First-principles data

SiO2, Si primary knock-on atom (PKA), α-quartz structure, bonded to 4 O, 180-atom cell at 0 K, kicked about 3° off the line of one of its bonds, away from that neighbour, 66° from pointing at a bonded neighbour, 68° from the c axis, on a line that passes 1.4 Å from the Si atom 4.7 Å ahead | r²SCAN molecular dynamics | peak kinetic energy of any non-PKA atom (35.7 eV recoil) 3.4 eV | peak kinetic energy of any non-PKA atom (39.1 eV recoil) 1.7 eV | peak kinetic energy of any non-PKA atom (42.8 eV recoil) 3.0 eV
AlN in P63mc, recoiling Al atom, wurtzite structure, bonded to 4 N, 192-atom cell at 0 K, kicked along [0.91 -0.22 -0.69 -1], 48° from pointing at a bonded neighbour, on a line that passes 0.9 Å from the N atom 4.3 Å ahead | r²SCAN molecular dynamics | peak kinetic energy of any non-PKA atom (35.7 eV recoil) 4.1 eV | peak kinetic energy of any non-PKA atom (39.1 eV recoil) 4.9 eV | peak kinetic energy of any non-PKA atom (42.8 eV recoil) 5.6 eV
Si3N4, recoiling N atom, β-Si3N4 structure, off the threefold axes, bonded to 3 Si, 182-atom cell at 0 K, kicked about 3° off the line of one of its bonds, towards that neighbour, 3° from pointing at a bonded neighbour, 90° from the c axis, on a line that passes 0.1 Å from the Si atom 1.7 Å ahead | r²SCAN molecular dynamics | peak kinetic energy of any non-PKA atom (35.7 eV recoil) 23.0 eV | peak kinetic energy of any non-PKA atom (42.8 eV recoil) 28.3 eV | peak kinetic energy of any non-PKA atom (46.9 eV recoil) 31.6 eV | peak kinetic energy of any non-PKA atom (51.4 eV recoil) 35.1 eV
C in Fd-3m, C primary knock-on atom (PKA), bonded to 4 C, 184-atom cell at 0 K, kicked about 3° off [100], 52° from pointing at a bonded neighbour, on a line that passes 0.2 Å from the C atom 3.5 Å ahead | r²SCAN molecular dynamics | peak kinetic energy of any non-PKA atom (35.7 eV recoil) 2.3 eV